First-principles data

Q: What does DFT-HSE06 give for Hf3InN (Pm-3m)?
A: The C11 is 112.8 GPa, the C12 is 175.0 GPa and the C44 is 16.86 GPa.

Task: estimate the SOGGA result for InNaS2 (No. 156) (remark: doubtful: the cell is unstable against strain in DFT).
Answer: C11 86.65 GPa, C12 36.55 GPa, C13 26.80 GPa, C33 95.76 GPa and C44 -9.22 GPa

Q: What does MACE-MPA-0 (machine-learned potential) give for In2YbSb2 (No. 164) (remark: doubtful: the cell is unstable against strain in DFT)?
A: The C11 is 22.48 GPa, the C12 is 33.82 GPa, the C13 is 16.79 GPa, the C33 is 25.92 GPa and the C44 is -109.2 GPa.

Q: What does MACE-MPA-0 (machine-learned potential) give for Pt3ZnGa2 (P4/mmm)?
A: The C11 is 161.8 GPa, the C12 is 200.1 GPa, the C13 is 147.2 GPa, the C33 is 292.4 GPa and the C44 is 35.89 GPa.

Q: What does SevenNet-l3i5 (machine-learned potential) give for InZnAu4Ba (No. 119)?
A: The C11 is 70.85 GPa, the C12 is 71.48 GPa, the C13 is 49.63 GPa, the C33 is 108.5 GPa and the C44 is 11.04 GPa.

Q: What does MACE-MPA-0 (machine-learned potential) give for Al2GaW (No. 139) (remark: doubtful: the cell is unstable against strain in DFT)?
A: The C11 is 182.4 GPa, the C12 is 183.9 GPa, the C13 is 73.97 GPa, the C33 is 356.5 GPa and the C44 is 106.2 GPa.

Task: estimate the DFT-PBEsol result for cesium niobate (No. 160) (remark: doubtful: the cell is unstable against strain in DFT).
Answer: C11 152.8 GPa, C12 46.34 GPa, C13 14.96 GPa, C33 160.3 GPa and C44 8.25 GPa

Q: What does MACE-MPA-0 (machine-learned potential) give for BiTlAg2Cl6 (No. 146)?
A: The C11 is 6.94 GPa, the C12 is -0.23 GPa, the C13 is 2.06 GPa, the C33 is 14.50 GPa and the C44 is -0.89 GPa.

Q: What does MACE-MPA-0 (machine-learned potential) give for RhAlMo2 (No. 139) (remark: doubtful: the cell is unstable against strain in DFT)?
A: The C11 is 209.3 GPa, the C12 is 281.5 GPa, the C13 is 178.5 GPa, the C33 is 293.2 GPa and the C44 is 108.8 GPa.

Task: estimate the DFT-PBEsol result for AlCuTi2 (No. 123) (remark: doubtful: the cell is unstable against strain in DFT).
Answer: C11 164.1 GPa, C12 99.20 GPa, C13 114.6 GPa, C33 179.4 GPa and C44 101.0 GPa

Task: estimate the PET-OMat-S (machine-learned potential) result for La2CoGe (R3m) (remark: doubtful: the cell is unstable against strain in DFT).
Answer: C11 57.09 GPa, C12 48.21 GPa, C13 -2.10 GPa, C33 41.44 GPa and C44 -2.70 GPa

Q: What does PET-MAD-S 1.6 (machine-learned potential) give for Li2RbAs (No. 225) (remark: doubtful: the cell is unstable against strain in DFT)?
A: The C11 is 69.29 GPa, the C12 is 4.91 GPa and the C44 is -17.05 GPa.

Q: What does DFT-PBEsol give for HfCdN2 (No. 166) (remark: doubtful: the cell is unstable against strain in DFT)?
A: The C11 is 274.8 GPa, the C12 is 76.00 GPa, the C13 is 86.74 GPa, the C33 is 461.5 GPa and the C44 is -5.17 GPa.

Task: estimate the SevenNet-0 (machine-learned potential) result for Ag3SeO4F (P-43m).
Answer: C11 54.15 GPa, C12 55.03 GPa and C44 4.84 GPa

Q: What does PET-MAD-S 1.6+D3(BJ) (machine-learned potential) give for Ba2AgN (R3m)?
A: The C11 is 32.32 GPa, the C12 is 42.18 GPa, the C13 is 25.28 GPa, the C33 is 89.04 GPa and the C44 is 13.39 GPa.

Task: estimate the DFT-PBEsol result for AlIn2N2Sb (No. 156) (remark: doubtful: the cell is unstable against strain in DFT).
Answer: C11 161.4 GPa, C12 68.26 GPa, C13 18.58 GPa, C33 75.83 GPa and C44 -38.48 GPa

Q: What does PET-OMat-S (machine-learned potential) give for cesium hexachloroplumbate(IV) (No. 164)?
A: The C11 is 19.29 GPa, the C12 is 6.46 GPa, the C13 is 1.78 GPa, the C33 is 6.99 GPa and the C44 is 0.07 GPa.

Q: What does DFT-PBEsol give for FeLiF4 (No. 82)?
A: The C11 is 9.01 GPa, the C12 is -4.07 GPa, the C13 is 1.39 GPa, the C33 is 7.49 GPa, the C44 is 0.13 GPa and the highest spin magnetic moment among all atomic sites is 3.829 μ_B.

Task: estimate the SevenNet-l3i5 (machine-learned potential) result for ZrMo4N4 (No. 87).
Answer: C11 281.0 GPa, C12 216.6 GPa, C13 178.0 GPa, C33 580.4 GPa and C44 -163.0 GPa

Task: estimate the DFT-PBEsol result for Al5Rh3Pt2 (No. 123) (remark: doubtful: the cell is unstable against strain in DFT).
Answer: C11 200.6 GPa, C12 264.7 GPa, C13 145.7 GPa, C33 358.2 GPa and C44 101.7 GPa

Q: What does PET-OMAD-S (machine-learned potential) give for Au2Ta (No. 139) (remark: doubtful: the cell is unstable against strain in DFT)?
A: The C11 is 197.1 GPa, the C12 is 252.4 GPa, the C13 is 174.2 GPa, the C33 is 289.1 GPa and the C44 is 98.34 GPa.

Task: estimate the PET-OMAD-S (machine-learned potential) result for SnSiP2 (No. 122) (remark: doubtful: the cell is unstable against strain in DFT).
Answer: C11 106.4 GPa, C12 66.66 GPa, C13 37.30 GPa, C33 31.64 GPa and C44 17.77 GPa

Q: What does EAM (force field) give for Ta2Pt (I4/mmm) (remark: doubtful: it relaxed to a cell whose proportions differ from the given one's by over 8%)?
A: The C11 is 344.9 GPa, the C12 is 69.12 GPa, the C13 is 151.1 GPa, the C33 is 226.7 GPa and the C44 is 40.29 GPa.

Q: What does SevenNet-l3i5 (machine-learned potential) give for Au2In2SnSb (R3m)?
A: The C11 is 72.08 GPa, the C12 is 60.83 GPa, the C13 is 63.40 GPa, the C33 is 72.70 GPa and the C44 is 3.12 GPa.